Calculated properties

crystal & space group & theory & result \\
\hline
MgWRh2 & P4/mmm & WC & lowest optical phonon at the zone centre (negative if imaginary) 139.3 cm⁻¹ \\
Sc3VO4Cl4 & Fmm2 & rVV10 & largest spin moment on one atom 1.584 μB; energy of mixing from ScOCl and VOCl in the Pmmn structure 12.64 meV/atom \\
In5As2Sb3 & R3m & r2SCAN+D3(BJ)+SOC & density of states within about 0.2 eV of the Fermi level 0.022 states/eV per atom \\
Ti2Mo & I4/mmm & hybrid DFT (HSE06) & density of states within about 0.2 eV of the Fermi level 1.101 states/eV per atom; mean Fermi velocity 3.563 10⁵ m/s \\